Computed values

hexagonal-diamond germanium in P6_3/mmc, +1.5% biaxial strain in the (11-20) plane / Tersoff (force field) / elastic strain energy 5.409 meV per atom / average of the two in-plane principal stresses (tension taken as positive) 2.483 GPa
ZrFeCo4 in F-43m, -2.4% biaxial strain in the (001) plane / LDA / elastic strain energy 14.92 meV per atom / average of the two in-plane principal stresses (tension taken as positive) -8.636 GPa
Sc4NiPt3Cu4Sn4 in P-43m, +3% biaxial strain in the (001) plane, other dimensions held / PET-OMat-S (machine-learned potential) / elastic strain energy 21.33 meV per atom / average of the two in-plane principal stresses (tension taken as positive) 6.236 GPa
Mg2Hg4SSe5 in P3m1, -2% biaxial strain in the (0001) plane / r2SCAN-L / elastic strain energy 5.101 meV per atom / average of the two in-plane principal stresses (tension taken as positive) -1.444 GPa
tetragonal platinous sulfide, +0.75% biaxial strain in the (001) plane / WC / elastic strain energy 0.924 meV per atom / average of the two in-plane principal stresses (tension taken as positive) 1.150 GPa
Y3ScO6 in R-3, +4.5% uniaxial strain along [0001] / MACE-MPA-0 (machine-learned potential) / elastic strain energy 11.15 meV per atom / uniaxial stress σ (positive in tension) 5.694 GPa
In5AlP4As2 in P3m1, +2% biaxial strain in the (11-20) plane / r2SCAN / elastic strain energy 8.485 meV per atom / average of the two in-plane principal stresses (tension taken as positive) 2.597 GPa
Na2ScInCl6 in R3, +1.5% uniaxial strain along [1-100] / PBEsol / elastic strain energy 0.234 meV per atom / uniaxial stress σ (positive in tension) 0.241 GPa